amorphous Si3N4 with 4.3 NH2 and 4.3 NH per nm², Si atom (in C3H9Si; bonded to 3 C, and to N of the surface) of the adsorbed product of the step N-H* + SiMe3(NMe2) → N-SiMe3* + HNMe2, coverage 0.86 per nm²
functional: r²SCAN ΔSCF on r²SCAN+rVV10 geometries
remark: its lab check passed, but had no case like this; one small patch, and a learned potential made the glass; the surface is metastable, as it has a lower form; the product may have lower forms
Si 2p3/2 BE (vs. E_vac of the adsorbate-free surface, one-point calibration to experiment): 104.49 eV
silicon 2p3/2 core-electron binding energy shift (ΔCEBE) from the same level in the substrate: -0.74 eV
initial-state contribution to the Si 2p3/2 core-level shift relative to the substrate peak: -1.10 eV
final-state relaxation term in BE(Si 2p3/2) − BE(substrate Si 2p3/2): 0.36 eV

α-cristobalite SiO2(101) surface with 4.9 single silanol groups per nm², Si atom (in C4H12N2Si; bonded to H and 2 N, and to O of the surface) of the adsorbed product of the step O-SiH(NMe2)2* + H → O-SiH(NMe2)(NMeCH2)* + H2 (earlier: SiH(NMe2)3 binds at O-H and loses NMe2 as HNMe2), surface coverage 0.61 nm⁻²
functional: r²SCAN ΔSCF on r²SCAN+rVV10 geometries
remark: its lab check passed, but had no case like this; the product may have lower forms
Si 2p3/2 BE (vs. E_vac of the adsorbate-free surface, one-point calibration to experiment): 107.17 eV
silicon 2p3/2 core-electron binding energy shift (ΔCEBE) from the same level in the substrate: -1.48 eV
initial-state contribution to the Si 2p3/2 core-level shift relative to the substrate peak: -1.19 eV
final-state relaxation term in BE(Si 2p3/2) − BE(substrate Si 2p3/2): -0.29 eV

Si0.5Ge0.5(100)-(2×1), with one H on each dimer atom, surface Si atom (bonded to Si and 2 Ge, and to O of the adsorbate; 0.1 Å below the adsorbate-free surface's top heavy atom) beside reacted HCOOH (turned into CH3O2 (with H from the slab, on Si)), coverage 0.82 per nm²
functional: PBEsol ΔSCF on r²SCAN+rVV10 geometries
remark: one random arrangement of the alloy; other products may be lower
Si 2p3/2 BE (vs. E_vac of the adsorbate-free surface, one-point calibration to experiment): 104.82 eV
silicon 2p3/2 core-electron binding energy shift (ΔCEBE) from the same level in the substrate: 0.74 eV

clean NiSi(010) (Pnma setting, b the shortest axis), surface Si atom (bonded to 4 Ni and Si, and to Sn of the adsorbate; 0.1 Å above the adsorbate-free surface's top heavy atom) beside reacted SnCl4 (split into Cl2Sn (on Ni and Si) and 2 × Cl (on Si)), surface coverage 0.89 nm⁻²
functional: RPBE ΔSCF on r²SCAN+rVV10 geometries
remark: its lab check passed, but had no case like this; the thin slab distorts; the surface is metastable, as it has a lower form; other products may be lower
E_B(Si 2p3/2) (E_F = 0, calibrated to one experimental line): 99.02 eV
silicon 2p3/2 core-electron binding energy shift (ΔCEBE) from the same level in the substrate: -0.66 eV

Si(100)-(2×1), with one H on each dimer atom, Si atom (in Cl2HSi; bonded to H and 2 Cl, and to Si of the surface) of the adsorbed product of the step Si-H* + SiHCl3 → Si-SiHCl2* + HCl, coverage 0.85 per nm²
functional: r²SCAN ΔSCF on r²SCAN+rVV10 geometries
remark: its lab check passed, but had no case like this; the product may have lower forms
Si 2p3/2 BE (vs. E_vac of the adsorbate-free surface, one-point calibration to experiment): 106.40 eV
silicon 2p3/2 core-electron binding energy shift (ΔCEBE) from the same level in the substrate: 2.56 eV
initial-state contribution to the Si 2p3/2 core-level shift relative to the substrate peak: 1.52 eV
final-state relaxation term in BE(Si 2p3/2) − BE(substrate Si 2p3/2): 1.04 eV

bare RuAl(110), Si atom (in H4NSi3; bonded to H and N, and to 2 Ru and 2 Al of the surface) of reacted trisilylamine (split into H4NSi3 (on Al and Ru) and 5 × H (on Ru)), coverage 1.00 per nm²
functional: PBEsol ΔSCF on r²SCAN+rVV10 geometries
remark: its lab check passed, but had no case like this; other products may be lower
E_B(Si 2p3/2) (E_F = 0, calibrated to one experimental line): 99.57 eV

clean (101)-oriented anatase-type TiO2 surface, Si atom (in C3H9Si; bonded to 3 C, and to O of the surface) of reacted SiMe3Cl (split into C3H9Si (on O) and Cl (on Ti)), surface coverage 0.86 nm⁻²
functional: PBEsol ΔSCF on r²SCAN+rVV10 geometries
remark: its lab check passed, but had no case like this; other products may be lower
Si 2p3/2 BE (vs. E_vac of the adsorbate-free surface, one-point calibration to experiment): 106.21 eV

(111)-oriented CoSi2 with a bare surface ending in the atomic planes Si, Co, Si, surface Si atom (bonded to 3 Co and 2 Si, and to O of the adsorbate; 0.1 Å above the adsorbate-free surface's top heavy atom) beside intact adsorbed hexafluoroacetylacetone (enol), surface coverage 0.91 nm⁻²
functional: r²SCAN ΔSCF on r²SCAN+rVV10 geometries
remark: its lab check passed, but had no case like this
E_B(Si 2p3/2) (E_F = 0, calibrated to one experimental line): 99.80 eV
silicon 2p3/2 core-electron binding energy shift (ΔCEBE) from the same level in the substrate: 0.41 eV
initial-state contribution to the Si 2p3/2 core-level shift relative to the substrate peak: 0.31 eV
final-state relaxation term in BE(Si 2p3/2) − BE(substrate Si 2p3/2): 0.10 eV

gaseous silicon difluoride (SiF2), Si atom (bonded to 2 F), isolated molecule
functional: r²SCAN ΔSCF on r²SCAN+rVV10 geometries
Si 2p3/2 binding energy (referenced to the vacuum level, calibrated to one measured line): 110.20 eV
Si 2p3/2 binding energy shift relative to Si bonded to 4 H in gas-phase SiH4: 3.10 eV
initial-state component of the Si 2p3/2 binding energy shift with respect to Si coordinated by 4 H atoms in gaseous SiH4: 2.12 eV
Si 2p3/2 BE shift due to final-state effects, referenced to Si with 4 bonded H neighbors in SiH4 vapor: 0.98 eV

am-Al2O3 with a surface OH concentration of 7.2 per nm², Si atom (bonded to O and 3 C) of intact adsorbed SiMe3(OEt), surface coverage 0.90 nm⁻²
functional: PBEsol ΔSCF on r²SCAN+rVV10 geometries
remark: its lab check passed, but had no case like this; one small patch, and a learned potential made the glass; the surface is metastable, as it has a lower form
Si 2p3/2 BE (vs. E_vac of the adsorbate-free surface, one-point calibration to experiment): 106.66 eV

clean TiN(100) slab, Si atom (in H9NSi3; bonded to 3 H and N) of reacted trisilylamine (rearranged), surface coverage 0.86 nm⁻²
functional: r²SCAN ΔSCF on r²SCAN+rVV10 geometries
remark: its lab check passed, but had no case like this; other products may be lower
E_B(Si 2p3/2) (E_F = 0, calibrated to one experimental line): 101.92 eV

bare GaAs(110), Si atom (bonded to N and 3 C) of intact adsorbed SiMe3(NMe2), coverage 0.74 per nm²
functional: PBEsol ΔSCF on r²SCAN+rVV10 geometries
remark: its lab check passed, but had no case like this
Si 2p3/2 BE (vs. E_vac of the adsorbate-free surface, one-point calibration to experiment): 106.20 eV

InGaZnO4 (amorphous, bare surface), Si atom (bonded to 3 Cl and Si) of intact adsorbed Si2Cl6, surface coverage 0.86 nm⁻²
functional: r²SCAN ΔSCF on r²SCAN+rVV10 geometries
remark: its lab check passed, but had no case like this; one small patch, and a learned potential made the glass; at best metastable, as a reacted form is lower
Si 2p3/2 BE (vs. E_vac of the adsorbate-free surface, one-point calibration to experiment): 108.27 eV

pristine Ir(111), Si atom (in ClSi; bonded to Cl, and to 3 Ir of the surface) of reacted SiCl2 (split into ClSi (on Ir) and Cl (on Ir)), surface coverage 0.98 nm⁻²
functional: r²SCAN ΔSCF on r²SCAN+rVV10 geometries
remark: its lab check passed, but had no case like this; other products may be lower
E_B(Si 2p3/2) (E_F = 0, calibrated to one experimental line): 99.81 eV

TiSi2(001) (Strukturbericht C54, clean surface), surface Si atom (bonded to Si, and to 3 O of the adsorbate; 0.5 Å above the adsorbate-free surface's top heavy atom) beside reacted O3 (split into 3 × O (on Si and Ti)), surface coverage 0.64 nm⁻²
functional: r²SCAN ΔSCF on r²SCAN+rVV10 geometries
remark: its lab check passed, but had no case like this; the thin slab distorts; the surface is metastable, as it has a lower form; other products may be lower
E_B(Si 2p3/2) (E_F = 0, calibrated to one experimental line): 101.10 eV
silicon 2p3/2 core-electron binding energy shift (ΔCEBE) from the same level in the substrate: 2.13 eV
initial-state contribution to the Si 2p3/2 core-level shift relative to the substrate peak: 1.20 eV
final-state relaxation term in BE(Si 2p3/2) − BE(substrate Si 2p3/2): 0.93 eV

pristine W(110), Si atom (bonded to 3 H and N, and to 2 W of the surface) of intact adsorbed trisilylamine, surface coverage 0.88 nm⁻²
functional: RPBE ΔSCF on r²SCAN+rVV10 geometries
remark: its lab check passed, but had no case like this; partly dissociated, with a bond stretched by over 18%; at best metastable, as a reacted form is lower
E_B(Si 2p3/2) (E_F = 0, calibrated to one experimental line): 100.51 eV

pristine Ru(0001), Si atom (bonded to N and 3 C; one of 2 alike) of intact adsorbed SiMe3(NHSiMe3), surface coverage 0.99 nm⁻²
functional: PBEsol ΔSCF on r²SCAN+rVV10 geometries
remark: its lab check passed, but had no case like this; at best metastable, as a reacted form is lower
E_B(Si 2p3/2) (E_F = 0, calibrated to one experimental line): 100.41 eV